formula	symmetry	case	theory	remark	nearest-neighbor Sr-As distance (charge state +1) [angstrom]	distance of the Sr atom from the lattice site, charge +1 [angstrom]
luzonite Ga3AlAs4	P-43m	Sr on Ga's site, an ordered alloy	DD-RSH-CAM	this charge state isn't settled	2.87	0.75